Al3Au4La2Si in P-4m2, #115, Pt_Au center (site 1 of 3), 1/16 substitution by WC => DOS within ~0.4 eV of EF 0.516 states/eV per atom
Al3RhRu2 in P-3m1, #164, V_Al^{0} center (next to 2 Rh and 6 Ru), 36-atom supercell by HSE06 => DOS within ~0.4 eV of EF 0.406 states/eV per atom
Pt9CrSc2 in P4/mmm, #123, Mn_Sc center, 1/4 substitution by r²SCAN+rVV10 => DOS within ~0.4 eV of EF 0.808 states/eV per atom, spin polarisation near the Fermi level 27.26 %, net spin magnetization integrated over the cell 9.923 Bohr magnetons, max. atomic spin moment ms 4.210 Bohr magnetons
WTa2CN2 in P1, #1, V_Ta^{0} center (6-fold site), 36-atom supercell by HSE06 => DOS within ~0.4 eV of EF 0.147 states/eV per atom
Ir3FeLa2P4 in P-4m2, #115 by vdW-DF3-opt2 => DOS within ~0.4 eV of EF 0.548 states/eV per atom
Au2Sc3Mg in P4/mmm, #123 by PBEsol => DOS within ~0.4 eV of EF 0.945 states/eV per atom
NiCo2VSi5 in P3m1, #156, In_Si center (site 1 of 5), 1/20 substitution by r²SCAN+rVV10 => DOS within ~0.4 eV of EF 0.292 states/eV per atom
ZnCu3 in I4/mmm, #139, Ag_Cu center (site 2 of 2), 1/24 substitution by PBEsol => DOS within ~0.4 eV of EF 0.277 states/eV per atom
Sn3Bi2As6 in Cm, #8, Al_Sn center (site 3 of 3), 1/9 substitution by SOGGA (remark: doubtful) => DOS within ~0.4 eV of EF 0.307 states/eV per atom
Pd6AgBi in P4/mmm, neutral Ag-on-Bi antisite, 32-atom cell by r2SCAN => DOS within ~0.4 eV of EF 0.797 states/eV per atom
SnMo2Se6 in Cm, #8 by r2SCAN => DOS within ~0.4 eV of EF 0.280 states/eV per atom
GaZn3Sr in I4mm, #107, V_Zn^{0} center (5-fold site), 25-atom supercell by HSE06 => DOS within ~0.4 eV of EF 0.377 states/eV per atom
Pd3Pt5 in P4/mmm, #123 by PBEsol => DOS within ~0.4 eV of EF 1.542 states/eV per atom
Pd3Co in I4/mmm, #139 by r2SCAN => DOS within ~0.4 eV of EF 0.959 states/eV per atom, spin polarisation near the Fermi level -46.10 %, max. atomic spin moment ms 2.339 Bohr magnetons; vs experimental value: Pd3Co (phase not stated): ordered moment = 2 μB (for Co, neutron diffraction)
AlInZnZr in Pmmm, #47, V_In^{0} center, 32-atom supercell by r2SCAN => DOS within ~0.4 eV of EF 0.283 states/eV per atom
AlTi2 in Pnma, #62 by HSE06 => DOS within ~0.4 eV of EF 0.523 states/eV per atom